Calculated properties

| Formula | Space group | System | Theory | Remark | Result |
|---|---|---|---|---|---|
| single K adatom on suspended monolayer 1H (trigonal prismatic) MoS2 with one Mo site occupied by Re | - | - | r2SCAN+rVV10 | this method missed its lab check | E_bind at the most favourable binding site, free-atom reference, positive when bound 2.13 eV; ETS (through-sheet penetration, free atom = 0) 8.25 eV; lowest-energy-site energy with respect to bulk potassium -1.21 eV; energy of the penetration transition state referenced to bulk K 9.17 eV; most favourable site energy, adatom on the perfect sheet taken as zero -0.19 eV; ΔETS for passing through the sheet (ref. adatom on pristine sheet) 10.19 eV |
| regular Al-O bond near the interface of Al2O3 on As-terminated In0.5Ga0.5As(001) | - | 1.0 Å into the amorphous Al2O3 from interface 1, the upper As-terminated (001) face of In0.5Ga0.5As against Al2O3, total charge 0, reaction: Al-O + HF → Al-F + H-O | RPBE | one path at one site in one model; the bonds that change differ from those named; not checked against measurements | forward activation energy 1.19 eV; activation energy for the reverse reaction, Ea,r 0.83 eV; energy change of the reaction (products minus reactants) 0.36 eV |
| substrate-free HfO2 film 5 cation layers thick, cut parallel to the (101) plane of the monoclinic P21/c crystal | - | clean surface | r2SCAN+rVV10 | not checked against measurements | mean bond length of oxygen with 2 cation neighbours on the face of higher vacuum level E_vac 1.98 Å; avg. O Bader charge (bound to 2 cations, higher-E_vac face) -1.26 e; mean bond length of oxygen with 3 cation neighbours on the face of higher vacuum level E_vac 2.09 Å; avg. O Bader charge (bound to 3 cations, higher-E_vac face) -1.30 e; mean bond length of oxygen with 4 cation neighbours on the face of higher vacuum level E_vac 2.19 Å; avg. O Bader charge (bound to 4 cations, higher-E_vac face) -1.37 e |
| Si(111), with one H on each top Si atom | - | Cl atom (in Cl2HMoO2; bonded to Mo; one of 2 alike) of reacted MoO2Cl2 (split into Cl2MoO (on H and Si) and O (on Si)), coverage 0.87 per nm² | r2SCAN ΔSCF on r2SCAN+rVV10 geometries | not checked against measurements; other products may be lower | ΔBE(Cl 2p3/2) vs. Cl bonded to Mo in MoO2Cl2(g) -4.34 eV; initial-state term of ΔEB(Cl 2p3/2) relative to Cl attached to Mo in MoO2Cl2 gas -2.54 eV; screening contribution to the Cl 2p3/2 binding energy shift with respect to Cl bound to Mo in gaseous MoO2Cl2 -1.80 eV |
| diffusion of the Si self-interstitial along the coincidence interface of Si-terminated CoSi2(111) with N-terminated wurtzite AlN(000-1) | - | matched at 9:13 surface cells, rotated by 13.9°, AlN strained by 0.7% and 0.7% | RPBE | the same calculation in r2SCAN missed its lab check; an idealized interface | migration barrier Em, [-101] direction 1.38 eV; migration barrier Em, [1-21] direction 1.38 eV |
| gas-phase electron-impact dissociative ionization NCl + e⁻ → N⁺ + Cl + 2e⁻ | - | - | CCSD(T)//ωB97X-D3(BJ) | not checked against measurements | thermochemical threshold at 0 K 17.11 eV |
| an isolated pair of neutral Pd and Ba atoms | - | lowest electronic state found, head-on collision, by centre-of-mass energy | scalar-relativistic PBE0 | not checked against measurements | turning-point distance for a collision energy of 1000 eV 0.724 Å; turning-point distance for a collision energy of 3000 eV 0.524 Å |
| amorphous SiO2 with 4.1 OH per 100 Å² of surface | - | reaction [CH3O3S]* + HfCp(NMe2)3 → NMe2* + [CH3O3S]Hf(C5H5)(NMe2)2 (HfCp(NMe2)3 = (cyclopentadienyl)tris(dimethylamido)hafnium) at a full inhibitor layer of methanesulfonic acid (bound by MeSO3H + OH* → CH3SO3* + H2O; 3.4 per nm²), less one molecule per cell,, lateral cell area: 1.45 nm² | optB88-vdW//r2SCAN+rVV10 | not checked against measurements; one patch of a glass that a learned potential made; the slab has a lower form | transition-state energy relative to the separated reactants -0.32 eV; ΔE‡ (from the adsorbed state) 0.73 eV; energy change of reaction from isolated reactants to adsorbed products -1.52 eV; E(separated products) − E(separated reactants) -0.65 eV |
| missing oxygen atom in amorphous In-Ga-Zn oxide with In, Ga and Zn in the atomic ratio 2:3:1 | - | simulation cell of 174 atoms, sample ID 6 | HSE06 (relaxed in HSE06) + transition-state theory with r2SCAN prefactors | a learned potential made the glass; not checked against measurements; a lower path may be missing | activation energy for defect diffusion (charge +2, 100–400 °C) 1.73 eV; log10 of the pre-exponential factor of the diffusion coefficient in cm²/s, q = +2, from 100 to 400 °C -1.4 |
| α-GeSe | Pnma | boron substitutional on germanium | HSE06 | - | d_min(B–Se), q = +1 1.94 Å; B dopant offset from the lattice site at q = +1 1.17 Å; d_min(B–Se), q = -1 2.01 Å; B dopant offset from the lattice site at q = -1 1.68 Å |
| N_Ti in TiSi(210) (Si/Ti-terminated, site depth 0.8 Å) | - | axes b < c < a, N relaxes off the site | r2SCAN+rVV10 on rescaled rev-vdW-DF2 geometries | the same calculation in rev-vdW-DF2 missed its lab check on pure metals | ΔE_sub (N from NH3(g) − 3/2 H2(g), Ti to Ti(s)) 3.51 eV; E_seg (vs. equivalent site 5.1 Å deep, negative when this site is preferred) -0.68 eV |
| gaseous Zn2(C8H18NO)2(Et)2 (C8H18NO has SMILES CC(CC(C)(C)[O-])N(C)C) | - | from the crystal with space group P-1, 1 formula unit per primitive cell | rev-vdW-DF2 | - | electric dipole moment 0.00 D; harmonic frequency of the softest vibrational mode 25 cm-1; mean Zn–O bond distance 2.005 Å; mean Zn–C bond distance 1.979 Å; mean Zn–N bond distance 2.264 Å |
| hydrogenated amorphous silicon carbonitride (SiCN:H) with 39% H (modelled as Si36N22C28H54) | - | one H2 molecule, at one cell's bottleneck, in a ring of 12 Si, 5 C and 7 N atoms, centred 1.75 Å from the nearest atom of the undisturbed glass, closest contact H to H 1.87 Å | r2SCAN on r2SCAN+rVV10 geometries | not checked against measurements; the glass is a bond-switching model | Ea for permeation (highest transition state on the easiest route through the glass vs. the free gas) 0.73 eV; ETS − E_min for diffusion (TS: highest point of the easiest path through the glass, min: lowest-energy site) 0.77 eV |
| the aqueous cleavage of the Si-O bond of Si(OSiH3)(OH)2-OSiH3 (a cluster model of SiO2) by acetic acid | - | 3 further explicit waters, etchant at 1 mol/L, associative path | LC-ωPBE-D3(BJ)/SMD//B3LYP-D4 | this method missed its lab check; in ωB97M-V/SMD it lies below a neighboring minimum, so is no barrier from that side | relative Gibbs energy of TS2 (hydrogen transfer, 25 °C, separated reactants as zero) 70.1 kJ mol⁻¹ |
| N dangling bond (backed by two Si and one Al) with Se in place of the N near the interface of Si3N4 on the polar faces of Al0.25Ga0.75N | - | 1.1 Å into the amorphous Si3N4 from interface 1, the metal face, (0001), of Al0.25Ga0.75N against Si3N4 | HSE06 | one site in one model; not checked against measurements | passivation reaction energy (negative if exothermic) exchanging atoms with trigonal Se and N2 molecules (Fermi level at mid-gap of Al0.25Ga0.75N) 0.58 eV |
| the gas-phase ion-pair formation e⁻ + AlMe2(SH) → AlMe(SH)⁺ + CH3⁻ + e⁻ | - | - | PBE0-D3(BJ)//ωB97X-D3(BJ) | not checked against measurements | thermochemical threshold at 0 K 10.20 eV |
| bare Pt(111) vs. a-SiO2 (4.1 OH/nm²) | - | initial uptake of tricarbonyl(trimethylenemethane)ruthenium after the inhibitor butanethiol (100 Pa; a full layer wherever it stays), precursor partial pressure 10 Pa | transition-state theory on rev-vdW-DF2//r2SCAN+rVV10 (no better than guessing on published processes) | this method missed its lab check on sticking probabilities; first steps on ideal surfaces, not a film's selectivity; one patch of a glass that a learned potential made; the limits are for a further step that takes 1 s or no time; the reference surface relaxed to a lower form; the slab has a lower form; this approach missed its lab check on selectivity; uptake on Pt(111) may be too low | lower limit of log10 of the uptake-rate ratio Pt(111)/SiO2 at 250 °C -32.9; lower limit of log10 of the uptake-rate ratio Pt(111)/SiO2 at 350 °C -27.7; upper estimate of log10 of the uptake rate on Pt(111) relative to SiO2 at 250 °C -30.5; upper estimate of log10 of the uptake rate on Pt(111) relative to SiO2 at 350 °C -23.6 |
| reaction [Au(H2O)2]⁺ + C2H4NO2⁻ ⇌ [Au(C2H4NO2)(H2O)] + H2O in water | - | ligand, in any protonation state: glycinate | ωB97M-V/SMD//B3LYP-D4 with 12 explicit outer waters | this method missed its lab check; the method's mean absolute error on like measurements is 1.8 log units | log10 of the association constant at 25 °C 9.9; standard free energy of reaction (ΔG°_r, 25 °C) -56.4 kJ mol⁻¹ |
| regular zinc-oxygen bond near the interface of amorphous HfO2 on amorphous InGa3Zn2O8 | - | 0.3 Å into the amorphous HfO2 from interface 1, total charge 0, reaction: Zn-O + H2 → Zn-H + H-O | HISS | one path at one site in one model; the bonds that change differ from those named; an end point may not be fully relaxed; may include a change elsewhere in the stack; not checked against measurements | forward activation energy 0.12 eV |
| polar orthorhombic HfO2 (space group Pca2_1) with 6.25% of the cations replaced by In and 6.25% by Nb | - | fully relaxed at zero stress, one Hf28In2Nb2O64 special quasirandom structure, uniform switching path that exchanges the polar and spacer layers | HSE06 on r2SCAN+rVV10 geometries | not checked against measurements; may be too low, as this method's own top may lie elsewhere | energy barrier to polarisation reversal, ΔEb 34.8 meV per formula unit |
| Al | Fm-3m | isolated [111] nanowire with a diameter of 2.1 nm, made, 151 atoms per unit cell | RPBE on rescaled r2SCAN geometries | this method missed its lab check on elements' work functions | electron work function 4.03 eV |
| hydrogen-transfer step NH3* + Me-amd* → NH2* + HMe-amd* over Ir(111) | - | HMe-amd: N,N'-dimethylacetamidine, Me-amd: N,N'-dimethylacetamidinate | optB88-vdW//rev-vdW-DF2 | the same calculation in rev-vdW-DF2 missed its lab check | activation barrier with respect to the separately adsorbed reactants 0.93 eV |
| gaseous Mg(OEt) | - | name: ethoxomagnesium | r2SCAN-D4//ωB97X-D3(BJ) | not checked against measurements | vertical IE 7.48 eV; AIE 7.34 eV; vertical first electron affinity 1.00 eV; adiabatic EA 1.10 eV; E(neutral) − E(anion) at the anion's equilibrium geometry 1.14 eV |
| 2H-WS2 | P63/mmc | iron at an interstitial site | r2SCAN+rVV10 | - | Bader charge on Fe for defect charge state q = +1 0.81 e; Bader charge on Fe for defect charge state q = 0 0.67 e; Bader charge on Fe for defect charge state q = -1 0.55 e; Bader charge on Fe for defect charge state q = -2 0.47 e |
| gas-phase dissociative ionization e⁻ + SiMeI2 → SiI2⁺ + CH3 + 2 e⁻ | - | - | PBE0-D3(BJ)//ωB97X-D3(BJ) | not checked against measurements | thermochemical threshold at 0 K 10.80 eV |
| amorphous phase of InGaZnO4 (3 K/ps quench) | - | In atom (bonded to 5 O at 2.02 to 2.26 Å) (the higher in coupling of 2 such), pristine, quenched model 5 | HSE06 on r2SCAN geometries | such values missed their lab check, which had only other elements; a learned potential made the glass; the sign means little, as η is near 1 | C_Q(¹¹⁵In) 204 MHz |
| H_i in a-In-Ga-Zn-O (In:Ga:Zn = 2:1:2) | - | mean over the 7 sites having 1 In and 1 Zn as neighbours | HSE06 | a learned potential made the glass; probably too shallow; leaves out levels buried in the valence band | ε_occ(H) − E_CBM, q = -1 -1.79 eV |
| pristine W(110) | - | surface W atom (bonded to H and 10 W, and to C of the adsorbate; level with the adsorbate-free surface's top heavy atom; one of 3 alike) beside intact adsorbed Ru(EtCp)2, adsorption density 0.88 nm⁻² | r2SCAN+rVV10 | partly dissociated, with a bond stretched by over 18% | tungsten–hydrogen bond length 2.03 Å; d_min(W–W) 2.70 Å; W-W bond length (max) 3.18 Å; W–C bond length to the adsorbate 2.30 Å |
| N dangling bond with three Ga back bonds close to the interface of Al2SiO5 on (0001) GaN | - | 1.1 Å into the GaN from interface 2, the N face, (000-1), of GaN against Al2SiO5, total charge 0, reaction: N• + H2 → N-H + H | RPBE | one path at one site in one model; the start was held apart, and is no minimum; the released atom ends up bonded, not free; not checked against measurements | energy change of the reaction (products minus reactants) -0.69 eV |
| the Σ5 (210)[001] symmetric tilt grain boundary in bcc Fe | - | - | r2SCAN | not checked against measurements | W_sep (perfect crystal, cleaved on the boundary planes) 5.05 J/m^2 |
| C-type Y2O3 | - | germanium at an interstitial site, in the lowest-energy configuration along its migration path | PBEsol | a rival form or path lies close; not checked against measurements | algebraically smallest eigenvalue of Pij, the elastic dipole tensor, in the 0 charge state (positive if the crystal expands) 9.7 eV; P2 (q = 0), elastic dipole tensor eigenvalue with P1 ≤ P2 ≤ P3 (positive for expansion) 16.0 eV; elastic dipole tensor, max. principal value (q = 0, > 0 for expansion) 23.1 eV |
| antipolar orthorhombic (Pbca) Hf0.5Zr0.5O2 with Yb on 18.8% of the cation sites and compensating vacancies on 4.69% of the O sites | - | stress-free, one quasi-random Hf13Zr13Yb6O61 cell | HSE06 on r2SCAN+rVV10 geometries | not checked against measurements; a more distorted form of the stress-free antipolar phase is lower; 4f levels left out | theoretical E_gap (counting any defect levels) 5.30 eV |